{"compound": "Cr2B3", "space_group": "Cmcm, #63", "method": "r²SCAN", "crystal density [g/cc]": 5.63, "energy above the convex hull of competing phases [meV per atom]": 11, "cohesion energy [eV per atom]": 5.48, "density of states at the Fermi level [per eV per atom]": 0.45, "experiment": "density 5.6 g/cm³ (orthorhombic)"}
{"compound": "YSnPSe", "space_group": "R3m, #160", "method": "r2SCAN+rVV10", "total magnetic moment per atom [Bohr magnetons per atom]": 0.00}